Computed values

Within TASK, N on C's site with added H near the interface of nitrided SiO2 on the polar faces of 4H-SiC (1.4 Å into the 4H-SiC from interface 1, the Si face, (0001), of 4H-SiC against nitrided SiO2) (remark: one site in one model; one charge is only metastable; the same calculation in HSE06 missed its lab check) is found to have an ε(-1/-2) − E_VBM, 4H-SiC of 3.44 eV.